Computed values

compound, case, theory, remark, result
an O vacancy near the interface of amorphous Al2O3 on amorphous InGaZn4O7, "6.4 Å into the amorphous InGaZn4O7 from interface 1, at a site bonded to 1 Ga + 1 In + 2 Zn", r2SCAN, one site in one model; not converged with the cell's size; a lower structure may be missing; the same calculation in HSE06 missed its lab check, "Hubbard U of the defect level, U_eff, with q = +1 as the middle charge state -0.54 eV"
O interstitial in amorphous In-Ga-Zn-O (In:Ga:Zn = 1:1:2), "at a site where it rests at charge 0 as a peroxide ion, with O bonded to Ga at 1.94 Å, Zn at 1.98 Å, Zn at 2.24 Å, and O bonded to Zn at 2.09 Å, Zn at 2.22 Å", HSE06 (relaxed in HSE06), "a learned potential made the glass; not checked against measurements, and a related check on crystals missed; one site in one model", effective correlation energy U -0.52 eV
N on O's site in amorphous In-Ga-Zn oxide (In:Ga:Zn = 3:2:1), "at an O site originally bonded to Ga at 1.84 Å, In at 2.08 Å, In at 2.11 Å", HSE06, "a learned potential made the glass; not checked against measurements, and a related check on crystals missed; a single hole may be bound too weakly; one site in one model", effective correlation energy U 0.32 eV
near-interface Ge dangling-bond defect (three Ge–Ge back bonds) in the nitrided GeO2/Ge(001) stack, 0.9 Å into the Ge from interface 1, HSE06, one site in one model; this method failed its lab check on Si and SiC, "Hubbard U of the defect level, U_eff, with q = 0 as the middle charge state 0.44 eV"
interstitial-type H defect near the boundary of non-crystalline SiO2 on non-crystalline InGaZnO4, "0.3 Å into the amorphous SiO2 from interface 2, bonded to 1 O at charge +1, bonded to 1 In + 1 Zn at charge -1", HSE06, "one site in one model; the H stays a proton, with its electrons on the stack's own atoms; a charge may be bound only by the small cell; its depth differs with its charge; this method missed its lab check", "Hubbard U of the defect level, U_eff, with q = 0 as the middle charge state -0.08 eV"
"H_i near the SiO2/4H-SiC interface, polar (0001) and (000-1) faces", "1.6 Å into the amorphous SiO2 from interface 1, the Si face, (0001), of 4H-SiC against SiO2, bonded to 1 O at charge +1, bonded to 1 Si at charge -1", HSE06, "one site in one model; the H stays a proton, with its electrons on the stack's own atoms; its depth differs with its charge; this method missed its lab check", "Hubbard U of the defect level, U_eff, with q = 0 as the middle charge state -1.46 eV"
interstitial O2 in low-density a-InGaZnO4 (5.53 g/cm³), mean over sites beside voids, HISS, "a learned potential made the glass; not checked against measurements, and a related check on crystals missed", effective correlation energy U 0.32 eV
oxygen vacancy near the Al2O3/GaN(0001) interface, "1.7 Å into the amorphous Al2O3 from interface 2, the N face, (000-1), of GaN against Al2O3, at a site bonded to 3 Al", TASK, one site in one model; the defect moves or rebonds away from this site; a lower structure may be missing; the same calculation in HSE06 missed its lab check, "Hubbard U of the defect level, U_eff, with q = +1 as the middle charge state -1.53 eV"
interstitial-type H defect near the boundary of non-crystalline HfO2 on non-crystalline InGaZn4O7, "5.8 Å into the amorphous HfO2 from interface 2, bonded to 1 O at charge +1, bonded to 2 Hf at charge -1", HISS, one site in one model; its depth differs with its charge; the same calculation in HSE06 missed its lab check, "Hubbard U of the defect level, U_eff, with q = 0 as the middle charge state -3.91 eV"
interstitial H near the interface of Si4O5N2 on Si(001), "2.5 Å into the Si from interface 2, bonded to 2 Si at charge +1, bonded to 1 Si at charge -1", r2SCAN, one site in one model; its depth differs with its charge; the same calculation in HSE06 missed its lab check, "Hubbard U of the defect level, U_eff, with q = 0 as the middle charge state -0.09 eV"
O at an interstitial site in amorphous Ga-Zn oxide (Ga:Zn = 5:1 at. ratio), "at a site where it rests at charge 0 as a peroxide ion, with O bonded to Ga at 1.94 Å, Ga at 2.27 Å, and O bonded to Ga at 1.92 Å, Zn at 2.25 Å, Ga at 2.32 Å", HSE06, "a learned potential made the glass; not checked against measurements, and a related check on crystals missed; a single hole may be bound too weakly; one site in one model", effective correlation energy U 0.03 eV
O at an interstitial site in amorphous In-Ga oxide (In:Ga = 2:1 at. ratio), "at a site where it rests at charge 0 as a peroxide ion, with O bonded to Ga at 1.86 Å, In at 2.17 Å, and O bonded to In at 2.22 Å, In at 2.52 Å", HISS, "a learned potential made the glass; not checked against measurements, and a related check on crystals missed; a single hole may be bound too weakly; one site in one model; includes a lasting rearrangement of the glass; a lower form of another sort isn't counted", effective correlation energy U -1.29 eV